- BaAuIn2Si [I4mm]: PET-OMat-S (machine-learned potential) single-crystal elastic constant C44 33.78 GPa, Voigt-Reuss-Hill Poisson ratio ν_VRH 0.281, longitudinal wave velocity of the polycrystalline aggregate 3.344 km/s, aggregate shear-wave velocity V_S 1.845 km/s, elastic Debye temperature θ_D 206.6 K
- orthorhombic PbAg2SeTe2 [Cmc21, #36]: PET-MAD-S 1.6 (machine-learned potential) (remark: without LO-TO splitting) ω_max(Γ) 151 1/cm